Calculated properties

When Co2Pt4Ni3 in C2/m is calculated with PET-OMat-S (machine-learned potential), the enthalpy of formation is -0.1 eV/atom.
When Pt3Ni(110) in #47 (4.4 Å thin film) is calculated with PBEsol+SOC, the magnetic moment per atom is 0.3 μB/atom.